ordered Na0.5Li0.5Sn2Cl5 in I422 by r2SCAN meta-GGA -> volume 26 Å³/atom